DFT results

At the PET-MAD-S 1.6 (machine-learned potential) level, CuAu-ordered Ga2AsSb in P-4m2 (Pm order with 67% unlike pairs) shows a volume of 25.8 Å³/atom. At the DFT-PBE level, SiSn in Cm shows a lattice constant a of 14.14 Å, a lattice constant b of 4.239 Å, a lattice constant c of 6.070 Å, a density of 4.433 g/cm³, a mean distance to the nearest neighbour of 2.509 Å and a β of the conventional cell of 114.9 °. According to SevenNet-l3i5 (machine-learned potential), Pd2Si3 in P-3m1 (remark: doubtful: it relaxed to a cell whose proportions differ from the given one's by over 8%; without LO-TO splitting) has a top optical phonon of 308 cm-1. According to SevenNet-l3i5 (machine-learned potential), MgSnH3 in Cmcm (at 8 GPa) (remark: doubtful: it relaxed to a cell whose proportions differ from the given one's by over 8%) has a volume of 10.6 Å³/atom. According to DFT-PBEsol, NdNiPdAl3 in P63/mmc (-1% biaxial strain in the (0001) plane) (remark: doubtful) has a density of states within about 0.4 eV of the Fermi level of 1.695 states/eV per atom, a spin polarisation near the Fermi level of 66.03 % and an energy relative to the unstrained cell of 24.27 meV/atom. According to rigid-ion Morse (force field), ZnGeO3 in R32 has a volume of 9.6 Å³/atom. At the DFT-PBEsol level, Mg3ZnO4 in Pm-3m (+1.2% uniaxial strain along [111]) (remark: without LO-TO splitting) shows a top optical phonon of 512 cm-1. At the HSEsol level, a two-dimensional structure of Ga2Sb2S3Te3 (at the lattice parameters of Sc2Sb2S3Te3) (remark: doubtful) shows an ionization energy of 5.44 eV. At the DFT-PBE level, Fe5NiO8 in R-3m (biaxial ε∥ = +0.5%, (0001) plane) (remark: not the ground state; doubtful) shows a net moment of 1.61 μB/atom. According to PET-OMat-S+D3(BJ) (machine-learned potential), Zr2Se3S in Cm (biaxial ε∥ = +0.5%, (100) plane) has a volume of 24.0 Å³/atom. According to r2SCAN+D3(BJ), InGaAl2N4 in P-42m (+6.75% shear, axes [110] and [001]) has a hole mass (harmonic mean over directions) of 0.558 m_e, an energy relative to the unstrained cell of 23.73 meV/atom and a shear stress of 9.614 GPa. According to MACE-MPA-0 (machine-learned potential), YAlO3 in R-3c has an energy relative to the I4/mcm structure of -23.11 meV/atom.